[AM05] ordered RuGe0.75Si0.25 (R3) (remark: doubtful: it includes the strain energy of another functional's geometry): ΔE_f = -0.38 eV per atom
[GGA-PBE] Al1 Fe3 O6 (R3): ΔE_f = -1.67 eV per atom
[SevenNet-0 (machine-learned potential)] antiperovskite Sc3AlC (Pm-3m): ΔE_f = -0.66 eV per atom
[GGA-PBEsol] InAuTe (P63/mmc): ΔE_f = -0.03 eV per atom
[GGA-PBEsol] Cu2 Ge1 O4 (I-42m) (remark: doubtful: it includes the strain energy of another functional's geometry): ΔE_f = -0.94 eV per atom
[GGA-PBEsol] GeSi4C5 (P3m1): ΔE_f = -0.14 eV per atom
[GGA-PBEsol] Ge1 Mo1 Ti1 (P-62m): ΔE_f = -0.45 eV per atom
[PET-OMAD-S (machine-learned potential)] Hg2 Pb1 S1 Se2 (P-3m1): ΔE_f = -0.22 eV per atom
[MACE-MPA-0 (machine-learned potential)] Ge1 Pd3 Ru3 Si2 (P-6): ΔE_f = -0.41 eV per atom
[r²SCAN] Al2 Lu1 O6 Y1 (Imm2): ΔE_f = -3.59 eV per atom
[r²SCAN] O6 Ru1 Sr2 Zr1 (P4/mmm) (remark: doubtful: it includes the strain energy of another functional's geometry): ΔE_f = -2.78 eV per atom
[r2SCAN+rVV10] In7GaTeSe7 (P3m1): ΔE_f = -0.61 eV per atom
[GGA-PBEsol] O4 Ti1 W1 (Cmmm): ΔE_f = -2.51 eV per atom
[GGA-PBE] CsKO (F-43m): ΔE_f = -0.92 eV per atom
[GGA-PBE] Co3 Fe2 Ni1 (Pmm2) (remark: doubtful: it includes the strain energy of another functional's geometry): ΔE_f = 0.03 eV per atom
[PET-OMAD-S (machine-learned potential)] C2 Ge2 Si3 Zr1 (P3m1) (remark: doubtful: it includes the strain energy of another functional's geometry): ΔE_f = 0.09 eV per atom